DFT results

Q: What does rev-vdW-DF2 give for a 2D slab of ordered TaS0.5Se1.5 (Pm) (number of layers: 1) (remark: doubtful)?
A: The vacuum work function is 5.7 eV.

Task: estimate the PBEsol result for Ti3CN2(10-10) (P-3m1) (7.9-Å-thick slab).
Answer: vacuum work function 3.6 eV